r2SCAN+rVV10 predicts that ZrCp(NMe2)3 adsorbed on bare Ru(0001) (adsorbed as the whole molecule, 0.99 per square nanometre) has an adsorption-induced deformation energy of the surface of 0.56 eV, a ΔE_def of the adsorbate of 1.61 eV, an interaction energy of adsorbate and substrate frozen in their adsorbed geometries of -5.84 eV and a nonlocal correlation contribution to the adsorption energy (dispersion) of -1.60 eV.
r2SCAN+rVV10 gives Zr(NMe2)4 adsorbed on a free monolayer of MoS2, with one top S in 16 missing (adsorbed as the whole molecule, 0.72 per square nanometre) (remark: the gap nearly closes, so it's sensitive to the cell and method; a bond of the surface opens) an adsorption-induced deformation energy of the surface of 0.01 eV, a ΔE_def of the adsorbate of 0.31 eV, an interaction energy of adsorbate and substrate frozen in their adsorbed geometries of -1.22 eV and a nonlocal correlation contribution to the adsorption energy (dispersion) of -0.81 eV.
r2SCAN+rVV10 gives aniline adsorbed on Ir(111), with a quarter layer of O in fcc hollows (2×2) (adsorbed as the whole molecule, 0.98 per square nanometre) (remark: a bond of the surface opens) an adsorption-induced deformation energy of the surface of 2.69 eV, a ΔE_def of the adsorbate of 3.31 eV, an interaction energy of adsorbate and substrate frozen in their adsorbed geometries of -8.13 eV and a nonlocal correlation contribution to the adsorption energy (dispersion) of -0.91 eV.
r2SCAN+rVV10 predicts that SiH3(NMe2) adsorbed on β-Si3N4(0001) with 6.0 F and 6.0 NH per nm² (adsorbed as the whole molecule, 0.67 per square nanometre) has an adsorption-induced deformation energy of the surface of 0.01 eV, a ΔE_def of the adsorbate of 0.04 eV, an interaction energy of adsorbate and substrate frozen in their adsorbed geometries of -0.56 eV and a nonlocal correlation contribution to the adsorption energy (dispersion) of -0.31 eV.
r2SCAN+rVV10 predicts that OH on Si(100)(2×1) with a single NH2 and a single H on each dimer, the NH2 groups aligned on one side of the row (adsorbed as the whole molecule, 0.85 per square nanometre) (remark: a bond of the surface opens) has an adsorption-induced deformation energy of the surface of 2.04 eV, a ΔE_def of the adsorbate of 0.01 eV, an interaction energy of adsorbate and substrate frozen in their adsorbed geometries of -4.98 eV, a nonlocal correlation contribution to the adsorption energy (dispersion) of -0.11 eV, a ΔE_ZPE on adsorption of 0.14 eV and an ω_max of the adsorbate (harmonic) of 3055 cm^-1.
r2SCAN+rVV10 predicts that atomic F adsorbed on a free monolayer of h-BN (coverage of 0.74 nm⁻²) (remark: the gap nearly closes, so it's sensitive to the cell and method) has an adsorption-induced deformation energy of the surface of 1.77 eV, an interaction energy of adsorbate and substrate frozen in their adsorbed geometries of -3.38 eV, a nonlocal correlation contribution to the adsorption energy (dispersion) of -0.06 eV, a ΔE_ZPE on adsorption of 0.07 eV and an ω_max of the adsorbate (harmonic) of 922 cm^-1.
r2SCAN+rVV10 predicts that α-cristobalite SiO2(101) with 4.9 Si-CH3 per nm² and adsorbed F2 (adsorbed as the whole molecule, 0.61 per square nanometre) (remark: at best metastable, as a reacted form is lower in r2SCAN+rVV10) has an adsorption-induced deformation energy of the surface of 0.01 eV, a ΔE_def of the adsorbate of 0.02 eV, an interaction energy of adsorbate and substrate frozen in their adsorbed geometries of -0.24 eV, a nonlocal correlation contribution to the adsorption energy (dispersion) of -0.09 eV, a ΔE_ZPE on adsorption of 0.02 eV and an ω_max of the adsorbate (harmonic) of 872 cm^-1.
r2SCAN+rVV10 gives BuSH adsorbed on 4H-SiC(0001), with one OH on each top Si atom (coverage 1.02 per nm², intact) (remark: an idealized termination) an adsorption-induced deformation energy of the surface of 0.04 eV, a ΔE_def of the adsorbate of 0.00 eV, an interaction energy of adsorbate and substrate frozen in their adsorbed geometries of -0.57 eV and a nonlocal correlation contribution to the adsorption energy (dispersion) of -0.34 eV.
r2SCAN+rVV10 predicts that GaCl3 adsorbed on amorphous Al2O3 with 7.2 OH per nm² (coverage 0.90 per nm², intact) (remark: one small patch, and a learned potential made the glass; the surface is metastable, as it has a lower form; a bond of the surface opens) has an adsorption-induced deformation energy of the surface of 0.35 eV, a ΔE_def of the adsorbate of 0.45 eV, an interaction energy of adsorbate and substrate frozen in their adsorbed geometries of -3.05 eV, a nonlocal correlation contribution to the adsorption energy (dispersion) of -0.35 eV, a ΔE_ZPE on adsorption of 0.03 eV and an ω_max of the adsorbate (harmonic) of 421 cm^-1.
r2SCAN+rVV10 gives CH2F2 on clean NiSi(010) (Pnma setting, b the shortest axis) (adsorbed as the whole molecule, 0.89 per square nanometre) (remark: the thin slab distorts; the surface is metastable, as it has a lower form; at best metastable, as a reacted form is lower in r2SCAN+rVV10) an adsorption-induced deformation energy of the surface of 0.01 eV, a ΔE_def of the adsorbate of 0.01 eV, an interaction energy of adsorbate and substrate frozen in their adsorbed geometries of -0.34 eV, a nonlocal correlation contribution to the adsorption energy (dispersion) of -0.17 eV, a ΔE_ZPE on adsorption of 0.02 eV and an ω_max of the adsorbate (harmonic) of 3112 cm^-1.
r2SCAN+rVV10 gives Cl atom adsorbed on the clean Mo(110) surface (coverage of 0.89 nm⁻²) an adsorption-induced deformation energy of the surface of 0.10 eV, an interaction energy of adsorbate and substrate frozen in their adsorbed geometries of -4.67 eV, a nonlocal correlation contribution to the adsorption energy (dispersion) of -0.18 eV, a ΔE_ZPE on adsorption of 0.03 eV and an ω_max of the adsorbate (harmonic) of 277 cm^-1.
r2SCAN+rVV10 predicts that CH2 adsorbed on bare TiN(100) (coverage 0.86 per nm², intact) has an adsorption-induced deformation energy of the surface of 0.32 eV, a ΔE_def of the adsorbate of 0.32 eV, an interaction energy of adsorbate and substrate frozen in their adsorbed geometries of -3.63 eV, a nonlocal correlation contribution to the adsorption energy (dispersion) of -0.16 eV, a ΔE_ZPE on adsorption of 0.20 eV and an ω_max of the adsorbate (harmonic) of 2899 cm^-1.